{"formula": "NaMg2TiF8", "sg": "Cmmm", "xc": "r2SCAN+U", "hole mass (along b) [m_e]": 14, "hole mass (along a) [m_e]": 22}
{"formula": "LiScVF6", "sg": "P42nm", "xc": "r2SCAN+U", "hole mass (along c) [m_e]": 40}
{"formula": "YMnInSe3", "sg": "Cmcm", "xc": "r2SCAN+rVV10", "hole mass (along a) [m_e]": 0.68, "hole mass (along c) [m_e]": 1.1, "hole mass (along b) [m_e]": 1.4}
{"formula": "ZrPoO", "sg": "P4/nmm", "xc": "r2SCAN+rVV10", "hole mass (in the ab plane) [m_e]": 0.30, "hole mass (along c) [m_e]": 1.6}